Computed values

Calculations on Pm-3m ThRh3(110) on Pm-3m CsCl(110) with r2SCAN+rVV10 with HSE06 band edges (remark: this method failed a lab check: a barrier's change between two metals on one substrate) yield a Schottky barrier Φn of 2.24 eV and a Schottky barrier Φp of 4.35 eV. With r2SCAN, we obtain for PrOs2Si2 in I4/mmm a −ΔE for reaction with Mg(s) of 0.00 eV per Mg atom and a first-step mass gain due to Mg uptake of 0.0 %. With r2SCAN+rVV10, we obtain for CuPd(110) on HfO2(−111) (baddeleyite structure) (remark: this method failed a lab check: a work of adhesion's change between two substrates) an ideal work of separation (W_sep) of 1.28 J m⁻², a work of adhesion (lesser of the work of separation and twice the metal surface energy) of 1.28 J m⁻² and a contact angle (CA) of 110 °. Calculations on F-43m YPtSb (110)/R-3m MgAl2Se4 (0001) with r2SCAN+rVV10 yield a separation work of 0.357 J m⁻², a smallest cross-interface atomic separation of 2.94 Å and an interfacial dipole of 0.395 eV. With r2SCAN+rVV10 with HSE06 band edges, we obtain for the P-3m1 Ba3MgNb2O9 (01-11)/P-3m1 MgAl2C2 (0001) interface, lattice match 2 a valence band offset ΔEv (positive if lower in MgAl2C2) of -3.03 eV and a conduction band offset ΔEc (positive if lower in MgAl2C2) of -1.30 eV. With r2SCAN+rVV10 with HSE06 band edges, we obtain for P63/mmc K3Bi(0001) on Fd-3m Ge(111) a valence band offset ΔEv (positive if lower in Ge) of -0.221 eV and a conduction band offset ΔEc (positive if lower in Ge) of -0.722 eV. Calculations on the WTeS/phosphorene vdW heterojunction with HSE06 with r2SCAN's spin-orbit shift yield a computed Eg(phosphorene) of 1.55 eV and a computed Eg(WTeS) of 1.65 eV. With r2SCAN+rVV10, we obtain for P6_3/mmc C (0001)/Fm-3m CaSe (100), lattice match 2 (remark: this method failed a lab check: work of separation) a separation work of 0.265 J m⁻².